Simulation summary

r²SCAN gives Pd2VGe in P63/mmc a ΔHf of -0.2 eV atom⁻¹.
r²SCAN gives RbTiCdAs2 in Pmmn a ΔHf of -0.7 eV atom⁻¹.
r²SCAN predicts that Ru2Cu4Si in R-3m has a ΔHf of 0.0 eV atom⁻¹.
r2SCAN+D4 predicts that ZrI2Br in C2/m has a ΔHf of -1.2 eV atom⁻¹.
r²SCAN gives Ag2HfGeO5 in Pbcn a ΔHf of -1.8 eV atom⁻¹.
r²SCAN gives Zr3N in Im-3 a ΔHf of -0.8 eV atom⁻¹.
r2SCAN+rVV10 predicts that SnGeSiS6 in P1 has a ΔHf of -0.5 eV atom⁻¹.
r²SCAN gives Be3Zn3P4 in Pm a ΔHf of -0.3 eV atom⁻¹.
r2SCAN+rVV10 gives CdAl3Sb5 in P2221 a ΔHf of -0.1 eV atom⁻¹.
r²SCAN predicts that YScF6 in P21/m has a ΔHf of -4.3 eV atom⁻¹.
r²SCAN predicts that Mn2Au3Si in P21/m has a ΔHf of -0.2 eV atom⁻¹.
r2SCAN+rVV10 gives NiZnAsBr in R-3m a ΔHf of -0.5 eV atom⁻¹.
r²SCAN predicts that TaGa2Ge2 in P4mm has a ΔHf of 0.1 eV atom⁻¹.
r2SCAN+rVV10 predicts that PtSnO in P-1 has a ΔHf of -1.1 eV atom⁻¹.
r²SCAN predicts that FeCoSi4 in P4/mmm (NSP calculation) has a ΔHf of -0.2 eV atom⁻¹.
r²SCAN predicts that ZrAuGa in F-43m has a ΔHf of -0.6 eV atom⁻¹.
r²SCAN predicts that MnAlO3(OH) in Pm has a ΔHf of -2.3 eV atom⁻¹.
r2SCAN+U+rVV10 gives YCoTiI7 in P-1 a ΔHf of -1.0 eV atom⁻¹.
r²SCAN predicts that CoAg6Sn in P31m has a ΔHf of 0.0 eV atom⁻¹.
r2SCAN+rVV10 gives PtGa2SiS6 in R-3m a ΔHf of -0.5 eV atom⁻¹.
r²SCAN gives HfW2O6 in P21/c a ΔHf of -2.6 eV atom⁻¹.
r2SCAN+rVV10 gives Nb4Mn4Fe9Os3Ge4 in R3 a ΔHf of -0.2 eV atom⁻¹.
r2SCAN+rVV10 predicts that LaVP2 in Cm has a ΔHf of -1.3 eV atom⁻¹.
r2SCAN+U predicts that MnSi2B2O8 in P-3 has a ΔHf of -2.8 eV atom⁻¹.
r²SCAN gives B28C3 in P1 a ΔHf of -0.1 eV atom⁻¹.
r2SCAN+rVV10 gives LaAg3SnO5 in P21 a ΔHf of -1.6 eV atom⁻¹.
r2SCAN+rVV10 predicts that FrNdMgPo3 in Cmcm has a ΔHf of -1.2 eV atom⁻¹.
r2SCAN+rVV10 predicts that HgCd3Te4 in I-42m has a ΔHf of -0.4 eV atom⁻¹.
r2SCAN+rVV10 predicts that Ti2CO2 in C2/m has a ΔHf of -2.3 eV atom⁻¹.
r2SCAN+rVV10 gives Y2ZrN2S2 in P2/c a ΔHf of -2.2 eV atom⁻¹.
r2SCAN+rVV10 gives Y4TiF16 in P21 a ΔHf of -4.3 eV atom⁻¹.
r2SCAN+rVV10 gives CaSnTa2O8 in C2/c (NSP calculation) a ΔHf of -3.0 eV atom⁻¹.